InAlS3 (space group Cmc21, No. 36) by rVV10 => ΔE_f -0.95 eV/atom
V2CuRuNi2Ga2 (space group C222, No. 21) by LDA (remark: doubtful: it includes the strain energy of another functional's geometry) => ΔE_f -0.26 eV/atom
LiPd2Sn (space group Fm-3m, No. 225) by HSE06 => theoretical band-gap energy 0.00 eV
CuAl3Sb2Te2 (space group P-4m2, No. 115) by HISS => theoretical direct band gap 1.972 eV, directional harmonic mean hole mass ⟨1/m_h*⟩⁻¹ 0.279 mₑ
A15 Mo3Al (space group Pm-3n, No. 223) by GGA-PBEsol => Poisson's ratio ν_H in the Hill approximation 0.270, polycrystalline P-wave velocity 6.875 km s⁻¹, polycrystalline transverse sound velocity 3.857 km s⁻¹, Debye temperature from elastic wave velocities 519.2 K
KCaI2Br (space group P1), +3% biaxial strain in the (001) plane by r²SCAN (remark: without LO-TO splitting) => highest phonon wavenumber at q = 0 (without LO–TO splitting) 186 cm-1
MgZnTe2 (space group P-4m2, No. 115), -1.5% biaxial strain in the (001) plane by PET-OMAD-S+D3(BJ) (machine-learned potential) => V/N 29.1 Å³/atom
HfAuZn2 (space group F-43m) by GGA-PBEsol => theoretical band-gap energy 0.00 eV
Ti3NbCN3 (space group Pmm2, No. 25), on the lattice of Ti3VCN3 by HSE06 => theoretical band-gap energy 0.00 eV
Y4Se3STe2 (space group C2) by HSE06 => frequency of the highest optical mode at Γ in the computed cell 264.0 cm-1, mixing energy relative to Y2Se2Te and Y2S2Te in the Immm structure 4.195 meV per atom
BaAg2SnS2Se2 (space group C2, No. 5) by TM => directional harmonic mean hole mass ⟨1/m_h*⟩⁻¹ 0.376 mₑ
InAl7N5AsP2 (space group Pm, No. 6), +2% uniaxial strain along [010] by GGA-PBEsol => V/N 14.6 Å³/atom